First-principles data

| formula | space group | method | cell volume per atom [Å³ per atom] |
|---|---|---|---|
| TiW7 | Im-3m | rVV10 | 16 |